Calculated properties

Formula; Space group; System; Method; Remark; ⁹¹Zr isotropic hyperfine coupling constant [MHz]
baddeleyite (zirconium oxide); -; point defect F_O, charge 0, spin 1/2, on the O site with 3 Zr at a mean 2.09 Å, about C1 symmetry, nucleus: Zr with 7 O at 2.07 to 2.29 Å, 3.32 Å from the atom with the most spin; DD-PBE0 on HSE06 geometries; "hardly checked against measurements for such a metal; much of the isotropic part may be the PAW potential's error; the isotropic part is numerically unsure by about 3 MHz; the orbital term is left out, and may be large; the isotropic part lacks core polarization"; 11.0
ordered Hf0.5Zr0.5O2; #7; point defect C_O, polar orthorhombic phase, Hf and Zr in alternate (001) planes, charge +3, spin 1/2, on the O site with 2 Hf and 2 Zr at a mean 2.19 Å, about C1 symmetry, nucleus: Zr with 6 O at 2.06 to 2.19 Å and 1 C at 2.32 Å, 2.32 Å from the atom with the most spin; DFT-HSE06; "the isotropic part is numerically unsure by about 3 MHz; the isotropic part lacks core polarization"; -3.18